Computed values

- Ba10Bi3Sb3 (space group P-62m): r²SCAN+rVV10 mean Bader charge (Ba) 1.17 e, mean Bader charge (Bi) -1.83 e, mean Bader charge (Sb) -1.89 e
- Sn2RuCa (space group Cmcm): DFT (r2SCAN) states at the Fermi level per eV per atom of its element (Ca 3d) 0.27, states at the Fermi level per eV per atom of its element (Ru 4d) 0.88, states at the Fermi level per eV per atom of its element (Sn 5s) 0.033, states at the Fermi level per eV per atom of its element (Sn 5p) 0.35
- CaCm2Te4 (space group P2/m): r²SCAN+rVV10 electron density of states mass 0.63 m_e, effective density of conduction states at 300 K 1.3e+19 per cm³, distance to the next conduction band of its spin 0.09 eV, hole mass 0.91 m_e, hole density of states mass 1.3 m_e, effective density of valence states at 300 K 3.6e+19 per cm³
- GaTa2N (space group P63/mmc): DFT (r2SCAN) states at the Fermi level per eV per atom of its element (Ta 5d) 0.47, states at the Fermi level per eV per atom of its element (Ga 4s) 0.042, states at the Fermi level per eV per atom of its element (Ga 4p) 0.064, states at the Fermi level per eV per atom of its element (N 2p) 0.086
- CoZnBiO5 (space group P21/c): hybrid DFT (HSE06) calculated least direct gap 2.00 eV, calculated band gap with spin-orbit coupling 1.91 eV
- La6CoI10 (space group P-1): r²SCAN+rVV10 field gradient Vzz (Co) 11.8 ×10²¹ V/m², field gradient's asymmetry (Co) 0.12, quadrupole coupling size (Co) 119 MHz, highest NQR line (Co) 25.6 MHz
- RhNi2Mg3 (space group P-3m1): DFT (r2SCAN) reflectance (450 nm) 48 %, reflectance (550 nm) 57 %, reflectance (633 nm) 67 %, reflectance (650 nm) 68 %
- MnMg2O3 (space group P-3m1): r²SCAN+U bulk modulus 164 GPa
- PaCaCs2Se4 (space group P2/m): r²SCAN+rVV10 largest spin moment within a sphere 0.98 μB
- CuCaSb2 (space group P4/nmm): DFT (r2SCAN) energy of formation -0.5 eV/atom
- Cd2SrAs2 (space group P-3m1): r²SCAN+rVV10 shifted to the HSE06 gap refractive index at long wavelengths 3.31, electronic permittivity 10.9, refractive index at 589 nm 3.75, birefringence at long wavelengths 0.119, birefringence at 589 nm 0.137, onset of direct absorption at 1 per μm 1.01 eV
- SnInLa2 (space group Imma): DFT (r2SCAN) states at Fermi level with spin-orbit coupling 0.59 per eV per atom